According to r²SCAN+rVV10, the reaction O-AlMe(OiPr)* + NH2 → O-AlMe(OCMe2)* + NH3 (hydrogen abstraction by a radical; following O-H* + AlMe2(OiPr) → O-AlMe(OiPr)* + CH4; the grafted Al is bonded to one O and one OH of the surface) on α-cristobalite SiO2(101) at a hydroxyl coverage of 4.9 nm⁻² (one OH per silanol Si) (periodic cell with a 1.63 nm² cross section) has an ε_HOMO of the starting slab relative to the vacuum level of -6.75 eV and an energy of the slab's lowest unoccupied state relative to the vacuum level before reaction of -1.47 eV.